Calculated properties

Within r2SCAN, the recoil ejection of AlCl from the surface of initially bare α-Al2O3(0001), then modified (O replaced by 2 Cl: 2.9 per nm²) (kick along the outward normal to the group fragment of 1 Al and 1 Cl as a whole, which has 2 Al-O and 2 Al-Cl bonds to the surface and whose Al lies 1.64 Å below the highest atom, 1.37 nm² cell at 0 K) is found to have a mean Bader charge of the O bonded to it (before the kick) of -1.67 e.